Calculated properties

Within r2SCAN+rVV10, MoOCl4 adsorbed on a full inhibitor layer of aniline (bound by aniline → C6H6N* + ½ H2; 2.0 per nm²), less one molecule per cell, on clean W(110) (1.48 nm² of surface per supercell) is found to have a nearest-neighbor distance from the molecule's O to surface W of 1.99 angstrom, a nearest-neighbor distance from the molecule's Mo to surface W of 2.56 angstrom, a precursor Mo height above the top non-hydrogen atom of the undisturbed layer of -0.2 angstrom and a net Bader charge on the adsorbed molecule of -2.32 e.